* Ti8Mo9Al47 [Pmmm]: r2SCAN meta-GGA bulk modulus 135 GPa
* Ho2PtGe6 [Cmce]: r2SCAN meta-GGA bulk modulus 103 GPa
* SrGaSbO [P63mc]: r²SCAN+rVV10 bulk modulus 55 GPa
* Sr7PbCu16O24 [Pmmm]: r²SCAN+U bulk modulus 109 GPa
* Sb2TeSe2 [R-3m]: r²SCAN+rVV10 bulk modulus 34 GPa
* La2SbN [P21/m]: r2SCAN meta-GGA bulk modulus 62 GPa
* Pt8Zn [R-3]: r2SCAN meta-GGA bulk modulus 256 GPa
* SmCoGe2 [Immm]: r2SCAN meta-GGA bulk modulus 114 GPa
* HfCu6Al6 [Immm]: r2SCAN meta-GGA bulk modulus 138 GPa
* LaNi2Ga [Pmma]: r2SCAN meta-GGA bulk modulus 86 GPa
* K2Li4SrGe24P24 [P4/m]: r2SCAN meta-GGA bulk modulus 28 GPa
* CsIr2B2 [P4/mmm]: r²SCAN+rVV10 bulk modulus 82 GPa
* NaNbO3 [R3c]: DFT (PBEsol) bulk modulus 115 GPa [experiment: NaNbO3 (Pbcm): bulk modulus 157.5 GPa (298 K)]
* NiZnSn [F-43m]: r2SCAN meta-GGA bulk modulus 109 GPa
* CoPt8 [Immm]: r2SCAN meta-GGA bulk modulus 259 GPa
* Ta5CN4 [P63/mmc]: r2SCAN meta-GGA bulk modulus 351 GPa
* PbNi2Re2TeO14 [P3]: r²SCAN+U+rVV10 bulk modulus 57 GPa
* Ru3Nb5O16 [P1]: r2SCAN meta-GGA bulk modulus 205 GPa
* MnTi2O6 [Pnnm]: r2SCAN meta-GGA bulk modulus 235 GPa
* CaLaAsTe [R3m]: r²SCAN+rVV10 bulk modulus 53 GPa
* GeSb7Te4 [P-3m1]: r²SCAN+rVV10 bulk modulus 54 GPa
* FeGa3O6 [Ia-3]: r²SCAN+U bulk modulus 208 GPa
* RbZnHTe [P21/m]: r2SCAN meta-GGA bulk modulus 14 GPa
* OsAs2Se [P21/c]: DFT (PBEsol) bulk modulus 133 GPa